Relaxed structures from a DFT study of the aqueous cleavage of the Si-C bond of Si(OH)2F-CH2SiH3 (a cluster model of SiC or SiCO) by OH⁻ with N(CH3)4⁺; 3 further explicit waters, its parts already together

They can include metastable forms and fragments. Learned potentials proposed many of the starting structures.

The reactants' complex (5 C, 1 F, 26 H, 1 N, 6 O and 2 Si atoms, singlet), relaxed in B3LYP-D4 in a continuum of water:
41
pbc="F F F"
O 0.542 2.098 0.293
Si 0.842 1.564 1.761
O 1.487 0.049 1.823
F 1.99 2.544 2.427
C -0.583 1.613 2.95
Si -1.937 0.334 2.774
O -1.906 2.581 -0.624
C -0.819 -2.611 0.175
N -0.681 -2.145 -1.243
C -1.032 -0.69 -1.325
C -1.605 -2.933 -2.121
C 0.733 -2.345 -1.697
O 1.989 1.245 -1.734
O 1.169 4.628 -0.325
O 3.355 -0.451 -0.109
H 2.49 2.012 -2.047
H 2.187 -0.173 1.157
H -1.047 2.613 2.878
H -0.185 1.523 3.977
H -2.511 0.319 1.404
H -1.426 -1.029 3.071
H -3.048 0.616 3.723
H -2.45 1.821 -0.371
H -0.137 -2.024 0.8
H -1.856 -2.454 0.493
H -0.561 -3.675 0.218
H -0.912 -0.36 -2.363
H -0.359 -0.129 -0.668
H -2.07 -0.564 -0.999
H -1.492 -2.578 -3.153
H -1.333 -3.993 -2.05
H -2.633 -2.778 -1.774
H 1.393 -1.764 -1.045
H 0.971 -3.413 -1.631
H 0.819 -1.997 -2.733
H 1.422 1.593 -0.976
H 4.213 -0.069 0.129
H -0.999 2.371 -0.259
H 2.05 4.792 0.041
H 0.958 3.688 -0.063
H 2.97 0.171 -0.781

The products' complex (5 C, 1 F, 26 H, 1 N, 6 O and 2 Si atoms, singlet), relaxed in B3LYP-D4 in a continuum of water:
41
pbc="F F F"
O 2.242 -2.877 0.3
Si 1.207 -1.682 -0.185
O -0.293 -2.031 0.14
F 1.437 -1.596 -1.806
C 1.574 -1.679 3.783
Si 3.268 -0.929 3.54
O -2.08 -2.491 -1.762
C -0.829 0.713 -3.209
N -1.163 1.7 -2.13
C -2.018 2.791 -2.7
C -1.908 1.004 -1.03
C 0.103 2.29 -1.585
O -1.671 -0.771 1.965
O 1.778 -0.247 0.359
O 0.151 1.234 1.931
H 3.168 -2.63 0.442
H 1.193 0.312 0.934
H 0.955 -1.556 2.883
H 1.657 -2.755 4.002
H 4.085 -1.084 4.776
H 3.186 0.524 3.241
H 4.009 -1.589 2.433
H 1.057 -1.193 4.626
H -0.19 -0.067 -2.782
H -1.763 0.28 -3.585
H -0.302 1.242 -4.012
H -2.258 3.499 -1.898
H -1.457 3.292 -3.497
H -2.934 2.342 -3.1
H -1.284 0.193 -0.643
H -2.121 1.733 -0.24
H -2.839 0.601 -1.444
H 0.714 1.481 -1.171
H 0.632 2.793 -2.404
H -0.159 3.009 -0.8
H -1.145 -1.301 1.284
H -1.39 -2.328 -1.054
H -0.227 1.952 1.401
H -2.17 -3.454 -1.801
H -0.581 0.569 2.02
H -1.634 -1.293 2.78

An intermediate (5 C, 1 F, 26 H, 1 N, 6 O and 2 Si atoms, singlet), relaxed in B3LYP-D4 in a continuum of water:
41
pbc="F F F"
O 0.345 -3.226 1.838
Si -0.721 -2.273 0.91
O 0.27 -0.839 1.167
F -1.596 -3.783 0.506
C -2.272 -1.587 1.734
Si -3.456 -0.763 0.552
O -0.471 -2.066 -0.758
C -0.486 1.559 -1.932
N 0.159 2.604 -1.072
C 0.033 3.943 -1.733
C -0.519 2.641 0.265
C 1.609 2.273 -0.886
O 1.956 -1.429 -1.948
O 2.921 -0.807 0.616
O 3.07 -3.338 1.82
H 0.051 -4.148 1.886
H 0.235 -0.528 2.081
H -2.01 -0.841 2.504
H -2.827 -2.4 2.231
H -2.843 0.415 -0.114
H -4.681 -0.28 1.25
H -3.904 -1.699 -0.516
H -0.882 -2.777 -1.27
H 0.026 1.544 -2.901
H -0.39 0.589 -1.434
H -1.543 1.819 -2.06
H 0.51 4.695 -1.093
H 0.532 3.898 -2.708
H -1.033 4.169 -1.86
H -0.034 3.408 0.88
H -0.421 1.654 0.73
H -1.577 2.886 0.111
H 1.683 1.294 -0.402
H 2.065 3.047 -0.257
H 2.089 2.248 -1.871
H 2.464 -1.194 -1.141
H 1.071 -1.652 -1.577
H 1.948 -0.766 0.818
H 3.182 -1.66 1.025
H 3.364 -3.334 2.743
H 2.081 -3.294 1.865
